* V_O defect in the interface region of a-HfO2 on a-In2O3, at a depth of 3.2 Å in amorphous HfO2 from interface 1, 3-fold coordinated by Hf: HISS (remark: one site in one model; shallow levels aren't counted; the defect moves or rebonds away from this site; a nearby site is lower; a lower state of another sort isn't counted; a lower structure may be missing) equilibrium charge state over the entire bandgap of amorphous In2O3 2 e